First-principles data

| formula | space group | system | functional | remark | result |
|---|---|---|---|---|---|
| one Na atom on free-standing monolayer 1T-HfS2 with one S vacancy in the upper face | - | - | HSE06+rVV10 on r2SCAN+rVV10 geometries | the same calculation in r2SCAN+rVV10 missed its lab check; a site away from the opening is lower | E_bind at the most favourable binding site, free-atom reference, positive when bound 2.19 eV; energy relative to an adatom on the pristine sheet at its deepest site 0.07 eV |
| cubic copper (Cu) | Fm-3m | substitutional-interstitial F-N pair (F on the Cu site), supercell: 108 sites, separation: 3.21 Å, shared host neighbors: none, Cu neighbors of N: 6 | PBEsol on rescaled r2SCAN geometries | not checked against measurements | binding energy (positive for attraction) 0.266 eV |
| cubic aluminium (Al) | Fm-3m | complex of substitutional Cu_Al with off-centre F_Al, 108-site supercell, pair separation 3.34 Å, lattice-site separation 2.82 Å, 1 common host neighbor, F coordinated by 3 Al | DFT-r2SCAN | this method missed its lab check on indium's pairs in Cu and Ag; may include binding to the vacancy beside F; may not be converged with the k-mesh | binding energy (positive for attraction) 0.042 eV |
| single Sn atom on freestanding 1H-phase MoS2 monolayer with two S vacancies on opposite faces at nearest sites | - | - | RPBE on r2SCAN+rVV10 geometries | the same calculation in r2SCAN+rVV10 missed its lab check | E_bind at the most favourable binding site, free-atom reference, positive when bound 2.20 eV; energy relative to an adatom on the pristine sheet at its deepest site -1.57 eV |